Calculated properties

Calculations on a (010) film of V3W3Cr2 (about 8 Å thick ({110} on the underlying tetragonal axes), with Mo for the outermost V) with EV93 yield a work function φ of 4.24 eV.
With LDA, we obtain for the (11-20) surface plane of U2AsN2 (space group P-3m1, trigonal) (t_film = 3.8 Å) a work function φ of 3.27 eV.
Calculations on the (110) surface plane of AuAgCu2 (space group Pmmm, orthorhombic) (t_film = 4.4 Å) with GGA-PBEsol yield a work function φ of 4.99 eV.
With r²SCAN+SOC, we obtain for the (101) surface plane of Ti3GaN (space group P4/mbm, tetragonal) (t_film = 13.5 Å) a work function φ of 3.33 eV.
Calculations on the (001) surface plane of ScGaAl (space group Pnma, orthorhombic) (t_film = 7.9 Å) with LDA yield a work function φ of 3.54 eV.
With GGA-PBEsol, we obtain for the (11-20) surface plane of ZrTiPt2Si2 (space group R3m, rhombohedral) (t_film = 6.3 Å) a work function φ of 4.08 eV.
With r²SCAN+D3(BJ), we obtain for the (11-20) surface plane of La3ZnN (space group R-3c, rhombohedral) (t_film = 10.6 Å) a work function φ of 2.18 eV.
With GGA-PBEsol, we obtain for the (101) surface plane of Hf3Si2 (space group P4/mbm, tetragonal) (t_film = 8.0 Å) a work function φ of 3.82 eV.
With r²SCAN, we obtain for the (11-20) surface of MoNiCu (space group P-6m2) (4.1 Å film) a work function φ of 4.96 eV.
With r²SCAN, we obtain for the (100) surface of Si2C (space group I-4m2) (6.5 Å film) (remark: doubtful: the k-mesh, or the interpolation on it, may be too coarse) a work function φ of 4.58 eV.
Calculations on the (001) surface plane of Zr3Sn (space group Cmcm, orthorhombic) (t_film = 7.7 Å) with GGA-PBEsol yield a work function φ of 4.10 eV.
With GGA-PBEsol, we obtain for the (001) surface plane of YbAuIn2 (space group Cmcm, orthorhombic) (t_film = 3.8 Å) a work function φ of 3.93 eV.
With r²SCAN, we obtain for the (010) surface plane of Ca3Pt4Ga2 (space group C2/m, monoclinic) (t_film = 8.5 Å) a work function φ of 3.72 eV.
With r²SCAN, we obtain for the (001) surface plane of Hf2TiC2 (space group C2/m, monoclinic) (t_film = 11.7 Å) a work function φ of 2.79 eV.
Calculations on the (111) surface of Ir2Si (space group Fm-3m) (12.9 Å film) with HSE06 yield a work function φ of 5.37 eV.
Calculations on the (100) surface of Mg6AgAl (space group I4/mmm) (4.5 Å film) with GGA-PBEsol (remark: doubtful) yield a work function φ of 3.75 eV.
Calculations on a (001) slab of MgTaGe (roughly 14 angstroms thick, using the ordered phase's crystallographic axes, outermost magnesium atoms replaced by indium) with optB88-vdW yield a work function φ of 4.70 eV.
With LDA, we obtain for the (110) surface plane of MoIr2Al (space group P4/mmm, tetragonal) (t_film = 8.0 Å) a work function φ of 5.06 eV.
Calculations on the (100) surface plane of zirconium monosulfide (space group P4/nmm, tetragonal) (t_film = 5.4 Å) with HSE06 (remark: doubtful: the cell's symmetry or starting geometry may have kept it from a lower structure) yield a work function φ of 3.47 eV.
With LDA, we obtain for a 2D sheet of NbMo2S2Se4 (space group Cm, monoclinic) (2L) a work function φ of 5.84 eV.
Calculations on the (100) surface of Gd2Pd2In (space group P4/mbm) (3.8 Å film) with GGA-PBEsol yield a work function φ of 2.95 eV.
With LDA, we obtain for the (110) surface plane of YScCu2 (space group P4/mmm, tetragonal) (t_film = 9.4 Å) a work function φ of 2.79 eV.
Calculations on the (11-20) surface plane of ordered MnAs0.5Sb0.5 (space group P-6m2, hexagonal) (t_film = 3.7 Å) with PBEsol+SOC yield a work function φ of 4.60 eV.
Calculations on the (100) surface plane of ZrIn2Al (space group I4/mmm, tetragonal) (t_film = 10.3 Å) with r²SCAN+D3(BJ) yield a work function φ of 4.24 eV.